InGa3TeSe3 in P1, neutral Se-on-Te antisite (site 1 of 2), 32-atom cell; HSE06@PBE; computed widest DOS gap near the Fermi level EF: 1.011 eV; computed electronic gap between occupied and empty levels: 1.011 eV
h-magnesia, neutral oxygen-site vacancy (V_{O}), 32-site supercell; HSE06 hybrid DFT; computed widest DOS gap near the Fermi level EF: 2.623 eV; computed electronic gap between occupied and empty levels: 2.623 eV; vs experiment: undoped MgO (Fm-3m): band gap 7.8 eV (direct)
BaB₆ (barium boride) in Pm3̄m, cubic, strontium-on-barium substitution (Sr_{Ba}), 1 out of 4; HSE06 hybrid DFT; computed widest DOS gap near the Fermi level EF: 0.287 eV; computed electronic gap between occupied and empty levels: 0.287 eV
ordered Sb₂Se₁.₅Te₁.₅ in P1, triclinic; r2SCAN+D4; computed widest DOS gap near the Fermi level EF: 0.358 eV; computed electronic gap between occupied and empty levels: 0.358 eV; vs experiment: Sb2Se1.5Te1.5 (alloy): optical gap 0.09 eV (optical properties)